SrAuZn in Imma by optB86b-vdW => DOS within ~0.2 eV of EF 0.614 states/eV per atom
PbZnS2 in Pmn2_1, at 1 gigapascals by HSEsol => calculated band gap 0.83 eV
Y2ScInN4 in P4/mmm, -1.5% biaxial strain in the (001) plane by r2SCAN => V/N 13.2 Å³ per atom
Sr2AuP in R3m by MS2 (remark: doubtful: it includes the strain energy of another functional's geometry) => energy relative to the Fm-3m phase 55.13 meV/atom
Co2FeGa in P4/mmm by TM => DOS within ~0.4 eV of EF 0.475 states/eV per atom, DOS spin polarization near EF 5.04 %, highest spin moment of any atom 2.762 μB
Zr3Ga in Pm-3n by r2SCAN => DOS within ~0.2 eV of EF 1.065 states/eV per atom
Nb2CuAl in I4/mmm by PET-OMAD-S (machine-learned potential) (remark: doubtful: it relaxed to a cell whose proportions differ from the given one's by over 8%) => V/N 15.5 Å³ per atom
Ag2Ni5 in I4/mmm by EAM (force field) => shear modulus (VRH average) 39.75 GPa, isotropic Young's modulus in the Voigt–Reuss–Hill (VRH) scheme 106.8 GPa, C11 164.6 GPa, C12 62.42 GPa, C13 107.0 GPa, C33 143.4 GPa
Ba4Ge3O10 in I4/mmm, +1.5% uniaxial strain along [110], other dimensions held by PET-MAD-S 1.6+D3(BJ) (machine-learned potential) => elastic strain energy 2.603 meV/atom, uniaxial stress (+ tensile, − compressive) 4.188 GPa
HgSbP in Cm, under uniaxial strain of -0.8% in the [010] direction by r²SCAN+D3(BJ) => V/N 28.1 Å³ per atom
Ag4Sn2Se3STe2 in P1 by optPBE-vdW (remark: doubtful: so small a gap may close between the k-points) => calculated band gap 0.02 eV
SrCaNI in P6_3mc by TASK => calculated band gap 3.30 eV